Computed values

* CSiSnTa [P3m1, #156]: PBE mass density 8.286 g/cm³, nearest-neighbor distance averaged over all atoms 2.222 Å, cell parameter a 3.183 Å, unit cell dimension c 15.52 Å, average distance from the Ta site to its first coordination shell 2.650 Å
* N₂RuSn [R3m, #160]: rev-vdW-DF2 mass density 6.756 g/cm³, nearest-neighbor distance averaged over all atoms 2.010 Å, cell parameter a 3.234 Å, unit cell dimension c 20.17 Å, avg. NN distance at the Sn site (3 neighbors) 2.185 Å